First-principles data

In-Ga-Zn oxide (amorphous, 1:1:4 metal atomic ratio), O atom (bonded to 1 Ga and 3 Zn at 1.82 to 2.01 Å), defect-free quenched configuration #3 by r²SCAN with semicore states (remark: such values missed their lab check; a learned potential made the glass) => nuclear quadrupole coupling constant C_Q of ¹⁷O -2.93 MHz
hydroxylated monoclinic HfO2(-111), with 2.3 terminal OH and 2.3 bridging OH per nm², O atom (bonded to C, and to Hf of the surface) of intact adsorbed hexafluoroacetylacetone (enol), coverage 0.76 per nm² by HSE06 ΔSCF on r²SCAN+rVV10 geometries (remark: its lab check passed, but had no case like this; at best metastable, as a reacted form is lower; a bond of the surface opens) => O 1s binding energy (referenced to the vacuum level of the adsorbate-free surface, calibrated to one measured line) 536.75 eV, O 1s BE shift from the substrate signal 1.55 eV
amorphous In-Zn-O with In:Zn = 1:3, In atom (bonded to 5 O; 2.09 Å from the defect) at an O vacancy holding one H (charge +1; as H on metal; the missing O was bonded to 1 In and 3 Zn; nearest metals Zn at 1.7 Å, In at 2.1 Å, Zn at 2.2 Å, Zn at 2.5 Å and Zn at 3.1 Å) by r²SCAN (remark: such values missed their lab check, which had only other elements; a learned potential made the glass) => indium-115 quadrupolar coupling C_Q 113 MHz, EFG asymmetry parameter η 0.41
otherwise clean Al0.25Ga0.75N(10-10), reaction Mg(C5H5)2(g) + NH2* → NH(MgC5H5)* + C5H6(g) (exchange with a surface group; the two bonds swap partners) at a surface Ga atom, a neighbouring N bears H, 1.29 nm² cell by r²SCAN+rVV10 (remark: crowded by its periodic images; one random arrangement of the alloy; the saddle covers only a later part of the step) => transition-state Bader charge of the reacting N atom -1.56 e, transition-state Bader charge of the reacting H atom 0.25 e, transition-state Bader charge of the reacting Mg atom 1.71 e
wurtzite AlN, Au-for-Al substitution, [defect] = 1×10²⁰ cm⁻³, q = -2, ignoring scattering from mobile carriers by HSE06 (partly with r²SCAN force constants) + T-matrix and Boltzmann transport (remark: the same calculation in r2SCAN missed its lab check on dopants that give free carriers; the defect's scattering is probably a little low; from a small supercell, whose images affect the defect strongly) => average inverse relaxation time for phonon-defect scattering at 2 THz (force-constant change ΔK only) 0.82 ns⁻¹, average inverse relaxation time for phonon-defect scattering at 3 THz (force-constant change ΔK only) 250 ns⁻¹, average inverse relaxation time for phonon-defect scattering at 4 THz (force-constant change ΔK only) 23 ns⁻¹, average inverse relaxation time for phonon-defect scattering at 6 THz (force-constant change ΔK only) 84 ns⁻¹, average inverse relaxation time for phonon-defect scattering at 8 THz (force-constant change ΔK only) 150 ns⁻¹, average inverse relaxation time for phonon-defect scattering at 12 THz (force-constant change ΔK only) 150 ns⁻¹
gas-phase dissociative ionization e⁻ + iPr-amd → CH3CNCH(CH3)2⁺ + NiPr + 2 e⁻, parent molecule: the neutral radical of the N,N'-diisopropylacetamidinato ligand by r²SCAN-D4//ωB97X-D3(BJ) (remark: not checked against measurements) => thermochemical threshold Eth(0 K) 8.91 eV
N2O adsorbed on Ru(0001) with a precoverage of 7.9 CO nm⁻², cell cross-section 1.02 nm^2 by r²SCAN+rVV10//rev-vdW-DF2 (remark: the same calculation in rev-vdW-DF2 missed its lab check on clean surfaces; an adsorbed state may be short-lived) => adsorption energy difference from the bare surface (positive if weaker) 0.39 eV
gas-phase proton-transfer reaction WF6 + HCOOH → W(HCOO)F5 + HF by ωB97M-V//ωB97X-D3(BJ) (ωB97X-V for some structures) => κ_Eck at 100 °C for the highest-lying TS 1, κ_Eck at 200 °C for the highest-lying TS 1, κ_Eck at 300 °C for the highest-lying TS 1, κ_Eck at 400 °C for the highest-lying TS 1
reaction [BiF(H2O)7]²⁺ + F⁻ ⇌ [BiF2(H2O)5]⁺ + 2 H2O in aqueous solution by r²SCAN-D4/SMD//B3LYP-D4 with 12 explicit outer waters (remark: the same calculation in ωB97M-V/SMD missed its lab check; the method's mean absolute error on like measurements is 1.9 log units) => log K for binding at 25 °C 3.5
Hf1 N1 (Fm-3m), Au(i) diffusion by optB86b-vdW on r²SCAN geometries (remark: not checked against measurements) => activation energy for migration in three dimensions 2.67 eV, highest saddle-point energy along the Au diffusion path relative to bulk Au 13.02 eV, relative energy of the true interstitial configuration, referenced to the most stable configuration with the atom on a host site 2.58 eV, activation energy for migration as a true interstitial, with no stop on a host atom's site 0.08 eV
amorphous Ga-Zn oxide (Ga:Zn = 2:1), Ga atom (bonded to 4 O; 3.33 Å from the defect) at an O vacancy holding one H (charge -1; as H on metal; the missing O was bonded to 2 Ga and 1 Zn; nearest metals Ga at 1.4 Å, Zn at 1.5 Å, Ga at 2.1 Å, Zn at 3.1 Å and Ga at 3.3 Å) by r²SCAN (remark: not checked against measurements; a learned potential made the glass; metals trap two of the electrons, and in HSE06 such forms are almost never as stable as charge +1; without the cell's charged background, about 0.2 eV higher per unit of positive charge; with the core hole its sign may differ) => Ga 1s BE shift (initial state only) vs. mean Ga BE of the defect-free film 0.16 eV, initial-state contribution to the Ga 1s binding energy shift, referenced to the same atom with no defect present -0.20 eV
OH-terminated 4H-SiC(0001) (one OH per surface Si atom), surface O atom (bonded to Si, and to Mo of the adsorbate; level with the adsorbate-free surface's top heavy atom) beside the adsorbed product of the step O-H* + MoO2Cl2 → O-MoO2Cl* + HCl, 1.02 nm⁻² coverage by r²SCAN ΔSCF on r²SCAN+rVV10 geometries (remark: its lab check passed, but had no case like this; an idealized termination; the product may have lower forms) => O 1s binding energy (referenced to the vacuum level of the adsorbate-free surface, calibrated to one measured line) 535.59 eV
bixbyite In2O3 (Ia-3), Ga-for-In substitution, charge +1, spin 1/2, on the In site with 6 O at a mean 2.18 Å, about C1 symmetry, nucleus: O with 4 In at 2.12 to 2.32 Å, 2.69 Å from the atom with the most spin by HSE => Np↑ − Np↓ in the atom's PAW sphere 0.114 electrons
gas-phase dissociative ionization e⁻ + Ge(OEt)3 → Ge(OEt)2 + OEt⁺ (rearranged) + 2 e⁻ by B2GP-PLYP-D3(BJ)//ωB97X-D3(BJ) (remark: not checked against measurements) => thermochemical threshold Eth(0 K) 7.82 eV
I8 Nb3 (R-3m) by r²SCAN+rVV10//rev-vdW-DF2 (remark: open d shells are described poorly without a U; only collinear orders in a small cell were searched) => net magnetisation per formula unit 0.00 μB, largest atomic magnetic moment 0.20 μB
gas-phase SiH2Cl2 activation by Pt(CH3)2 through oxidative addition to yield PtH(SiHCl2)(CH3)2 by collision-limit rate theory on CCSD(T)//ωB97X-D3(BJ) (remark: the same calculation in ωB97M-V missed its lab check on rates; no saddle was found, and the real rate may be far lower; a species has a lower, rearranged form; may be far slower at low pressure; the bond is only partly broken in the product) => base-10 logarithm of an upper limit to the limiting high-pressure rate constant k∞ in cm³ molecule⁻¹ s⁻¹ at 100 °C -9.6, base-10 logarithm of an upper limit to the limiting high-pressure rate constant k∞ in cm³ molecule⁻¹ s⁻¹ at 200 °C -9.5, base-10 logarithm of an upper limit to the limiting high-pressure rate constant k∞ in cm³ molecule⁻¹ s⁻¹ at 300 °C -9.5, base-10 logarithm of an upper limit to the limiting high-pressure rate constant k∞ in cm³ molecule⁻¹ s⁻¹ at 400 °C -9.4